Simulation summary

According to OFR2, Cs<sub>2</sub>TaCl<sub>4</sub>I<sub>2</sub> (space group No. 139) (remark: doubtful: it includes the strain energy of another functional's geometry) has a formation energy per atom of -1.61 eV/atom.
At the MS-B86bl level, MnCdZn<sub>2</sub> (space group No. 139) (remark: doubtful: it includes the strain energy of another functional's geometry) shows a formation energy per atom of 0.06 eV/atom.
At the HSE06 level, Rb3PoF (space group Pm-3m) shows a formation energy per atom of -1.73 eV/atom.
According to r2SCAN, ordered Mg<sub>0.5</sub>Zn<sub>0.5</sub>SiO<sub>3</sub> (space group No. 156) has a formation energy per atom of -2.21 eV/atom.
At the AM05 level, Cd<sub>2</sub>Pb<sub>3</sub>S<sub>3</sub>Se<sub>2</sub> (space group No. 166) (remark: doubtful: it includes the strain energy of another functional's geometry) shows a formation energy per atom of -0.55 eV/atom.
At the PBEsol level, LaPd (space group No. 194) shows a formation energy per atom of -0.69 eV/atom. In the lab, LaPd (Cmcm) shows a formation enthalpy of -0.79 eV/atom (298 K, high temperature calorimetry).
At the MACE-MPA-0 (machine-learned potential) level, VTaMnGe (space group No. 216) shows a formation energy per atom of 0.05 eV/atom.
According to PBEsol, Sc5Sn4 (space group C2/m) has a formation energy per atom of -0.66 eV/atom.
At the PBEsol level, Sr4In2Cu6Sn3Ge5 (space group Fmm2) shows a formation energy per atom of -0.36 eV/atom.
According to PBEsol, HgIn<sub>2</sub>O<sub>4</sub> (space group No. 227) has a formation energy per atom of -1.29 eV/atom.
At the SOGGA level, PbHg2ZnTe4 (space group R3m) shows a formation energy per atom of -0.12 eV/atom.
At the PET-OMAD-S+D3(BJ) (machine-learned potential) level, Mg<sub>3</sub>Hg<sub>3</sub>Se<sub>4</sub>Te<sub>2</sub> (space group No. 156) shows a formation energy per atom of -0.55 eV/atom.
According to r2SCAN+D3(BJ), ordered Mg<sub>0.5</sub>Zn<sub>0.5</sub>Bi<sub>2</sub>Se<sub>4</sub> (space group No. 160) (remark: doubtful: it includes the strain energy of another functional's geometry) has a formation energy per atom of -0.52 eV/atom.
According to MACE-MPA-0 (machine-learned potential), ZnZrO<sub>3</sub> (space group No. 140) has a formation energy per atom of -2.31 eV/atom.
According to vdW-DF-C09, Hf<sub>2</sub>SnS<sub>4</sub>Te<sub>2</sub> (space group No. 156) (remark: doubtful: it includes the strain energy of another functional's geometry) has a formation energy per atom of -1.17 eV/atom.
At the PET-MAD-S 1.6 (machine-learned potential) level, Sc<sub>5</sub>Bi<sub>4</sub>S (space group No. 71) shows a formation energy per atom of -1.07 eV/atom.
According to HSE06, TaTcIrAl (space group No. 131) (remark: doubtful: it includes the strain energy of another functional's geometry) has a formation energy per atom of -0.91 eV/atom.
According to SevenNet-0 (machine-learned potential), HfSnPtSe<sub>6</sub> (space group No. 156) (remark: doubtful: it includes the strain energy of another functional's geometry) has a formation energy per atom of -0.69 eV/atom.
According to rMS-RPBEl, CBr<sub>2</sub>Te<sub>4</sub> (space group No. 33) (remark: doubtful: it includes the strain energy of another functional's geometry) has a formation energy per atom of 0.22 eV/atom.
According to PET-MAD-S 1.6 (machine-learned potential), ZrTiIr (space group No. 74) has a formation energy per atom of -0.76 eV/atom.
At the PBEsol level, TaGe<sub>2</sub> (space group No. 62) shows a formation energy per atom of -0.24 eV/atom.
According to r2SCAN, HfZr<sub>2</sub>Ni<sub>4</sub>Ge<sub>2</sub>Si<sub>2</sub> (space group No. 71) has a formation energy per atom of -0.83 eV/atom.
At the HSE06 level, NaFeSb<sub>2</sub>O<sub>6</sub> (space group No. 146) (remark: not the ground state) shows a formation energy per atom of -1.51 eV/atom.
At the r2SCAN level, InB2NSb2 (space group Cm) shows a formation energy per atom of 0.18 eV/atom.
At the PBEsol level, UPdGa (space group No. 189) shows a formation energy per atom of -0.30 eV/atom.
According to r2SCAN, TlSnSbBr6 (space group P312) has a formation energy per atom of -0.91 eV/atom.
According to PBEsol, InGaNSb (space group No. 156) has a formation energy per atom of 0.10 eV/atom.
At the r2SCAN level, Cd<sub>5</sub>MgS<sub>5</sub>Se (space group No. 8) shows a formation energy per atom of -0.92 eV/atom.
At the OFR2 level, Ti<sub>3</sub>NbSi<sub>2</sub> (space group No. 63) (remark: doubtful: it includes the strain energy of another functional's geometry) shows a formation energy per atom of -0.68 eV/atom.
According to MACE-MPA-0 (machine-learned potential), RuCo<sub>4</sub>Cu<sub>3</sub> (space group No. 47) has a formation energy per atom of 0.21 eV/atom.
According to optB88-vdW, TiSnS4 (space group P2/m) has a formation energy per atom of -1.11 eV/atom.
At the LAK level, KGa<sub>6</sub> (space group No. 221) (remark: doubtful: it includes the strain energy of another functional's geometry) shows a formation energy per atom of -0.06 eV/atom.